DFT results

With r2SCAN+rVV10, we obtain for the reaction Ru(EtCp)2 → C14H17Ru* + H* (by C-H scission; Ru(EtCp)2 = bis(ethylcyclopentadienyl)ruthenium) at a full inhibitor layer of butylsilane (bound by SiH3(nBu) → SiC4H11* + ½ H2; 6.1 per nm²), less one molecule per cell, on bare copper(111) (1.48 nm² cell) (remark: an unconfirmed saddle) a length of the reacting C–H bond in the transition-state structure of 1.81 Å, a length of the reacting H–Cu bond in the transition-state structure of 1.59 Å and a length of the reacting C–Cu bond in the transition-state structure of 2.30 Å.

With transition-state theory on r2SCAN+rVV10, we obtain for the reaction [C4H9Si]H* + Hf(NMe2)4 → [C4H9Si]Hf(NMe2)3* + HNMe2 (Hf(NMe2)4 = tetrakis(dimethylamido)hafnium) at a full inhibitor layer of butylsilane (bound by SiH3(nBu) → SiC4H10* + H2; 6.3 per nm²) on bare Ru(0001) (1.57 nm² cell, gas at 10 Pa) (remark: not checked against measurements; from a constrained structure, not a true saddle; the reference layer relaxed to a lower form; with estimated vibrations) a log10 of the attempt frequency for reaction from the adsorbed state in s⁻¹ at 250 °C of 8.6 and a log10 of the first-order rate constant for reaction of the adsorbed species, in s⁻¹, at 250 °C of -99.3.

With rev-vdW-DF2//r2SCAN+rVV10, we obtain for the reaction hexyne → C6H9* + H* (by C-H scission, with the H going to the surface's N; hexyne = 3-hexyne) on bare cubic-phase TaN(100) with a distortion (1.54 nm² cell) (remark: r2SCAN+rVV10 missed its lab check on barriers; a structure isn't fully relaxed; its electronic state is in doubt; the ideal slab's distortion is peculiar to this cell) a barrier height measured from the adsorbed state of 1.43 eV and a ΔE_TS (vs. separated reactants) of -0.63 eV.

With r2SCAN+rVV10, we obtain for MoF6 adsorbed on a full inhibitor layer of aniline (bound by aniline → C6H6N* + ½ H2; 2.7 per nm²), less one molecule per cell, on bare tungsten(110) (1.48 nm² cell) (remark: not checked against measurements) an E_ads of the molecule (negative = bound) of -4.85 eV.

With optB88-vdW//r2SCAN+rVV10, we obtain for the reaction Ru(dmbd)(CO)3 → Ru(dmbd)(CO)2* + CO (Ru(dmbd)(CO)3 = tricarbonyl(2,3-dimethylbutadiene)ruthenium) on β-Si3N4(0001) with 6.0 Si-H/nm² and 6.0 NH/nm² (1.50 nm² cell) (remark: not checked against measurements) an E(adsorbed products) − E(separated reactants) of 1.14 eV, an E(separated products) − E(separated reactants) of 1.33 eV and a gaseous product desorption energy of 0.19 eV.

With optB88-vdW//r2SCAN+rVV10, we obtain for the reaction C8H17S* + H2 → OctSH + H* at a full inhibitor layer of 1-octanethiol (bound by OctSH → C8H17S* + ½ H2; 5.6 per nm²) on pristine (100) surface of TiN (1.78 nm² cell) (remark: r2SCAN+rVV10 missed its lab check on layers' densities and losses; a higher saddle may lie on the way) a ΔE_TS (vs. separated reactants) of 1.12 eV and a max ΔE‡ from a minimum on the path of 0.61 eV.

Calculations on the reaction O-H* + Cu(dmap)2 → O-Cu(dmap)* + Hdmap (Cu(dmap)2 = bis(1-dimethylamino-2-propoxo)copper) on OH-terminated amorphous SiO2 (4.1 OH nm⁻²) (1.45 nm² cell) with rev-vdW-DF2//r2SCAN+rVV10 (remark: not checked against measurements; one patch of a glass that a learned potential made; the slab has a lower form) yield an E(adsorbed products) − E(separated reactants) of -1.60 eV, an E(separated products) − E(separated reactants) of -0.71 eV and a gaseous product desorption energy of 0.89 eV.

With transition-state theory on r2SCAN+rVV10, we obtain for the reaction O-H* + MoCl5 → O-MoCl4* + HCl at a full inhibitor layer of 3-hexyne (bound by hexyne + H* → C6H11*; 2.7 per nm²), less one molecule per cell, on amorphous WO3, OH coverage 4.1 nm⁻² (native WOx model) (1.46 nm² cell, gas at 10 Pa) (remark: not checked against measurements; from a constrained structure, not a true saddle; one patch of a glass that a learned potential made; the products lie above the transition state; with estimated vibrations) an Arrhenius activation energy of the surface reaction starting from the adsorbed state at 400 °C of 0.97 eV, a log10 of the attempt frequency for reaction from the adsorbed state in s⁻¹ at 400 °C of 14.0, a log10 of the first-order rate constant for reaction of the adsorbed species, in s⁻¹, at 400 °C of 6.8 and a log10 of the fraction of impinging molecules that react at 400 °C of -5.2.